Simulation summary

| formula | case | method | remark | result |
|---|---|---|---|---|
| Si(111) surface with Cl termination | reaction H(g) + Cl* → HCl(g) (abstraction by a radical) at a surface Si atom, 1.15 nm² supercell | transition-state theory on rev-vdW-DF2//r2SCAN+rVV10 | r2SCAN+rVV10 missed its lab check on barriers | log10 of the rate in s⁻¹ per unoccupied site for gas-phase reactant at 1 Torr crossing the barrier at 400 °C 5.5 |
| tetragonal α-cristobalite SiO$_{2}$(101) slab covered by 2.4 OSi(CH3)3 and 2.4 OH per nm² | etch step (*O)Si(CH3)3 + SF4(g) → (*O)SiF(CH3)2 + CH3(SF3)(g) (SF4 replacing CH3), 1.63 nm² supercell | transition-state theory on HSE06-D3(BJ)//r2SCAN+rVV10 | r2SCAN+rVV10 missed its lab check on barriers; a lower path may exist | base-10 logarithm of the forward rate per unoccupied site in s⁻¹, from the gas at 1 Torr, 25 °C -34.6; base-10 logarithm of the forward rate per unoccupied site in s⁻¹, from the gas at 1 Torr, 250 °C -19.5; base-10 logarithm of the forward rate per unoccupied site in s⁻¹, from the gas at 1 Torr, 600 °C -11.3; log10(k/s⁻¹) from the adsorbed state at 25 °C -26.6; log10(k/s⁻¹) from the adsorbed state at 250 °C -10.2; log10(k/s⁻¹) from the adsorbed state at 600 °C -1.4 |